Task: estimate the SCAN result for In2NP in R3m.
Answer: density of states within about 0.2 eV of the Fermi energy 0.102 states/eV per atom

Q: What does r²SCAN give for GeSiO4 in Cmmm (-1.2% uniaxial strain along [100])?
A: The strain energy is 2.063 meV per atom and the uniaxial stress (tension positive) is -6.557 GPa.

Task: estimate the PBE result for orthorhombic AgCu2Sn in Pmm2.
Answer: density of states within about 0.2 eV of the Fermi energy 0.277 states/eV per atom

Q: What does PBE give for monoclinic Ta3VO10 in Pm?
A: The hole effective mass (harmonic mean over directions) is 3.182 m₀.

Q: What does PBE give for cubic CsHgCl3 in Pm-3m?
A: The lattice parameter a is 5.401 Å, the ρ is 4.636 g/cc, the ⟨d_NN⟩ is 2.924 Å, the shortest bond length from Hg to its first coordination sphere is 2.700 Å and the distance from Hg to its farthest first-shell neighbor is 2.700 Å.
When it is measured, a = 5.45 Å (E2_1 (perovskite type)).

Task: estimate the PBEsol result for tetragonal Y2PdInSn4 in P4/mmm (-3% [110] uniaxial strain).
Answer: mean transverse normal strain 1.020 %

Q: What does revTPSS give for In3Ga3WO12 in R3?
A: The V/N is 11.5 Å³ per atom.

Task: estimate the LDA result for Ni4Si3Ge in Pm (-3.6% biaxial strain in the (010) plane, other dimensions held).
Answer: calculated bandgap energy 0.00 eV